DFT results

| formula | space group | theory | result |
|---|---|---|---|
| orthorhombic Rh₃VMg₂ | Cmmm, #65 | r2SCAN | V-3d N(EF) per eV per V atom 0.54; Rh-4d N(EF) per eV per Rh atom 0.30 |
| hexagonal V₃CoS₈ | P6₃mc, #186 | r2SCAN | Co-3d N(EF) per eV per Co atom 0.24; V-3d N(EF) per eV per V atom 0.87; S-3p N(EF) per eV per S atom 0.25 |
| hexagonal Hf₄AuN₃ | P6₃/mmc, #194 | r2SCAN | Au-5d N(EF) per eV per Au atom 0.11; Hf-5d N(EF) per eV per Hf atom 0.43; N-2p N(EF) per eV per N atom 0.084 |
| hexagonal Zn₁₅Au | P-6m2, #187 | r2SCAN | Au-5d N(EF) per eV per Au atom 0.033; Zn-3d N(EF) per eV per Zn atom 0.004 |
| hexagonal MnYbGe | P-62m, #189 | r2SCAN | Yb-5d N(EF) per eV per Yb atom 0.18; Yb-4f N(EF) per eV per Yb atom 2.56; Mn-3d N(EF) per eV per Mn atom 0.24; Ge-4s N(EF) per eV per Ge atom 0.004; Ge-4p N(EF) per eV per Ge atom 0.14 |
| hexagonal Ga₉Rh₂Ca | P6/mmm, #191 | r2SCAN | Ca-3d N(EF) per eV per Ca atom 0.21; Rh-4d N(EF) per eV per Rh atom 0.28; Ga-4s N(EF) per eV per Ga atom 0.055; Ga-4p N(EF) per eV per Ga atom 0.13 |
| monoclinic Al₅NbZr₆ | P2/m, #10 | r2SCAN | Zr-4d N(EF) per eV per Zr atom 0.98; Nb-4d N(EF) per eV per Nb atom 0.72; Al-3p N(EF) per eV per Al atom 0.25 |
| orthorhombic Ga₂Co₅As | Pbam, #55 | r2SCAN | Co-3d N(EF) per eV per Co atom 0.58; Ga-4s N(EF) per eV per Ga atom 0.026; Ga-4p N(EF) per eV per Ga atom 0.12; As-4s N(EF) per eV per As atom 0.019; As-4p N(EF) per eV per As atom 0.10 |